* As-doped 4H-SiC (P6₃mc, 1.0×10²¹ cm⁻³, 2.08% of Si sites substituted), periodic array of neutral dopants, site beside 4 C (quasi-cubic), at the undoped r2SCAN lattice, site symmetry 3m: r2SCAN (remark: not checked against measurements; another form is close in energy, and other methods may prefer it) change in the Fermi level's height above the CBM on including SOC (rigid bands of the undoped host filled with as many electrons) 0.000 eV
* AuAl (P2₁/m), randomly placed Au atoms on Al sites, 6.0 per 100 lattice sites, or 12% of the Al sites: PBEsol (remark: the perfect host distorts too; a cell changed shape, which a film might not allow) density of states at the Fermi level 0.22 states/(eV atom)
* the aqueous cleavage of the Si-N bond of Si(NHSiH3)2F-NHSiH3 (a cluster model of silicon nitride) by NH2OH (by its O), 3 further explicit waters, etchant at 1 mol/L, associative path: r2SCAN-D4/SMD//B3LYP-D4 (remark: this method missed its lab check; the change with temperature is unreliable; ωB97M-V's Si-N barriers are far below those from measured etch rates) common logarithm of the transition-state theory (TST) rate per bond per second in 1 molar etchant at 80 °C 3.3
* polar o-phase of HfO₂ (Pca2_1) with Si substituting 6.25% of the cations and 1.56% of the O sites left vacant without charge compensation, stress-free, one quasi-random Hf30Si2O63 cell, single domain, axis 1 the long one and 3 along the polarization as counted from fluorite: LDA (remark: not checked against measurements) piezoelectric strain constant d33 -3.2 pm/V, piezoelectric strain constant d31 -2.5 pm/V, piezoelectric strain constant d32 -0.9 pm/V, piezoelectric strain constant d15 -3.7 pm/V, piezoelectric strain constant d24 10.0 pm/V, thin-film piezoelectric coefficient d33,f along c, substrate-clamped -4.39 pm/V
* Zr(NEtMe)4 adsorbed on hydroxylated anatase TiO2(001), with 4.7 terminal OH per nm², coverage 0.39 per nm², intact: rev-vdW-DF2//r2SCAN+rVV10 (remark: not checked against measurements; the gap nearly closes, so it's sensitive to the cell and method; the real surface's reconstruction is left out; at best metastable, as a reacted form is lower in r2SCAN+rVV10) electronic adsorption energy ΔE_ads, exothermic negative -0.78 eV
* NH₂OH + Si(OH)₃(SiH₃) reaction yielding Si(OH)₃(ONH₂) + SiH₄ in water, undissociated molecules at 1 mol/L in pure water, no explicit solvent: ωB97M-V/SMD//B3LYP-D4 (remark: checked against only a few measurements) free energy of reaction ΔGr (T = 25 °C) -115.6 kJ mol⁻¹, electronic reaction energy -112.1 kJ mol⁻¹
* germanium-I, oxygen interstitial neighboring an arsenic substitutional (Oᵢ–As(Ge)), at the measured lattice, charge +1: r2SCAN (remark: such values missed their lab check; one k-point can split like atoms by about 0.3 eV) ΔEB(Ge 2p) w.r.t. perfect bulk (initial-state approx., 1 atom, 1.6 Å from defect center) 0.38 eV, ΔEB(Ge 2p) w.r.t. perfect bulk (initial-state approx., 1 atom, 2.7 Å from defect center) 0.63 eV, ΔEB(Ge 2p) w.r.t. perfect bulk (initial-state approx., 1 atom, 2.9 Å from defect center) 0.61 eV, ΔEB(Ge 2p) w.r.t. perfect bulk (initial-state approx., 1 atom, 3.2 Å from defect center) -0.01 eV, ΔEB(Ge 2p) w.r.t. perfect bulk (initial-state approx., 1 atom, 3.5 Å from defect center) 0.14 eV, initial-state Ge 2p BE shift vs. pristine bulk (one atom at 3.6 Å from the defect center, lower-valued of 2 distinct environments there) 0.20 eV
* Mo self-diffusion along the Σ13 (510)[001] symmetric tilt grain boundary in bcc Mo: r2SCAN (remark: this method missed its lab check) sum of migration energy along [001] and any defect formation energy 1.92 eV
* a Ge dangling bond (backed by three Ge) near the interface of Al2O3 on Ge(001), 0.7 Å into the Ge from interface 1, the upper (001) face of Ge against Al2O3, total charge 0, reaction: among the atoms of Ge• + HF, a step that breaks Ge-Ge and O-H and forms Ge-H and Ge-O: HISS (remark: one path at one site in one model; not checked against measurements) reaction energy ΔEr (EFS − EIS) 1.83 eV
* scission of chemisorbed Ir(C₂H₄) into adsorbed Ir and adsorbed C₂H₄ on Al/Ir-terminated IrAl(110): harmonic transition-state theory on RPBE//rev-vdW-DF2 (remark: no saddle was found on the path) log10 k_fwd (s⁻¹) at 200 °C -3.0, log10 k_fwd (s⁻¹) at 300 °C -0.1, log10 k_fwd (s⁻¹) at 400 °C 1.9, lg(k_rev/s⁻¹) at 300 °C, site-normalised, unit coverages 6.7
* Al(C₂H₅)₃Br* ⟶ Al(C₂H₅)₃* + Br* at the Al-terminated (110) facet of γ-phase TiAl: rev-vdW-DF2 breaking Al-Br bond distance at the TS 3.40 Å, abs(ν_imag) at the TS, rigid slab 42 cm^-1, total net Bader charge of the adsorbed species in the TS geometry -0.88 e, ΔE_ZPE‡ for the forward reaction 0.00 eV
* Ti(CH3)2Cp adsorbed on Si-terminated TiSi(210) (axes b < c < a): rev-vdW-DF2 (remark: this method missed its lab check) formation energy w.r.t. Ti(s) + CH₄(g) + H₂(g) 4.55 eV